antipolar Pbca polymorph of ZrO2 containing 6.25% yttrium in its cation sublattice and 3.12% chlorine in its anion sublattice, fully relaxed Zr30Y2O62Cl2 supercell, one special quasi-random structure
functional: HSE06 on r²SCAN+rVV10 geometries
remark: not checked against measurements
shift of the highest occupied level from its position in the polar Pca2_1 phase, using anion alignment: -0.06 eV
conduction-band offset relative to the polar Pca21 phase (anion-aligned): -0.14 eV

monoclinic (P21/c) ZrO2 with Al on 3.12% of the cation sites and H on 1.56% of the anion sites, stress-free, one quasi-random Zr31AlO63H cell
functional: HSE06 on r²SCAN+rVV10 geometries
remark: not checked against measurements
shift of the highest occupied level from its position in the polar Pca2_1 phase, using anion alignment: 0.11 eV
conduction-band offset relative to the polar Pca21 phase (anion-aligned): -0.12 eV

monoclinic (P21/c) ZrO2 where La occupies 3.12% of the cation sites and H occupies 1.56% of the anion sites, fully relaxed Zr31LaO63H supercell, one special quasi-random structure
functional: HSE06 on r²SCAN+rVV10 geometries
remark: not checked against measurements
shift of the highest occupied level from its position in the polar Pca2_1 phase, using anion alignment: 0.01 eV
conduction-band offset relative to the polar Pca21 phase (anion-aligned): -0.16 eV

N/H anion-site codoped P21/c monoclinic HfO2 at 1.56% and 1.56% of anion sites respectively, Hf32O62NH supercell, cell shape and volume relaxed to zero stress
functional: HSE06 on r²SCAN+rVV10 geometries
remark: not checked against measurements
shift of the highest occupied level from its position in the polar Pca2_1 phase, using anion alignment: -0.11 eV
conduction-band offset relative to the polar Pca21 phase (anion-aligned): -0.17 eV

Pbcn-phase HfO2 with Sc and P substituting 6.25% and 6.25% of the cations, respectively, fully relaxed Hf28Sc2P2O64 supercell, one special quasi-random structure
functional: HSE06 on r²SCAN+rVV10 geometries
remark: not checked against measurements
shift of the highest occupied level from its position in the polar Pca2_1 phase, using anion alignment: -0.30 eV
conduction-band offset relative to the polar Pca21 phase (anion-aligned): -0.44 eV

tetragonal (P42/nmc) Hf0.25Zr0.75O2 with Sc on 12.5% of the cation sites and compensating vacancies on 3.12% of the O sites, stress-free, one quasi-random Zr21Hf7Sc4O62 cell
functional: HSE06 on r²SCAN+rVV10 geometries
remark: not checked against measurements
shift of the highest occupied level from its position in the polar Pca2_1 phase, using anion alignment: -0.14 eV
conduction-band offset relative to the polar Pca21 phase (anion-aligned): 0.32 eV

(Y, W):ZrO2, antipolar orthorhombic Pbca, Y/(all cations) = 12.5%, W/(all cations) = 6.25%, fully relaxed Zr26Y4W2O64 supercell, one special quasi-random structure
functional: HSE06 on r²SCAN+rVV10 geometries
remark: not checked against measurements
shift of the highest occupied level from its position in the polar Pca2_1 phase, using anion alignment: -0.10 eV
conduction-band offset relative to the polar Pca21 phase (anion-aligned): -0.07 eV

P42/nmc-phase Hf0.75Zr0.25O2 whose cation sites are 12.5% La and whose O sites are 3.12% vacant, the vacancies compensating the dopant, fully relaxed Hf21Zr7La4O62 supercell, one special quasi-random structure
functional: HSE06 on r²SCAN+rVV10 geometries
remark: not checked against measurements; the tetragonal cell is distorted, and is tetragonal only on average; nearer to cubic than to tetragonal
shift of the highest occupied level from its position in the polar Pca2_1 phase, using anion alignment: -0.05 eV
conduction-band offset relative to the polar Pca21 phase (anion-aligned): 0.04 eV

tetragonal (P42/nmc) Hf0.5Zr0.5O2 with Y on 3.12% of the cation sites and P on 3.12% of the cation sites, stress-free, one quasi-random Hf15Zr15YPO64 cell
functional: HSE06 on r²SCAN+rVV10 geometries
remark: not checked against measurements
shift of the highest occupied level from its position in the polar Pca2_1 phase, using anion alignment: -0.27 eV
conduction-band offset relative to the polar Pca21 phase (anion-aligned): 0.14 eV

antipolar orthorhombic (Pbca) HfO2 with Al on 6.25% of the cation sites, Gd on 6.25% of the cation sites and compensating vacancies on 3.12% of the O sites, stress-free, one quasi-random Hf28Al2Gd2O62 cell
functional: HSE06 on r²SCAN+rVV10 geometries
remark: not checked against measurements; the polar phase is strongly distorted; 4f levels left out
shift of the highest occupied level from its position in the polar Pca2_1 phase, using anion alignment: -0.09 eV
conduction-band offset relative to the polar Pca21 phase (anion-aligned): -0.13 eV

HfO2:Ca,Mo (3.12 and 3.12 cat%, respectively) in the monoclinic P21/c phase, fully relaxed Hf30CaMoO64 supercell, one special quasi-random structure
functional: HSE06 on r²SCAN+rVV10 geometries
remark: not checked against measurements
shift of the highest occupied level from its position in the polar Pca2_1 phase, using anion alignment: 0.01 eV
conduction-band offset relative to the polar Pca21 phase (anion-aligned): -0.13 eV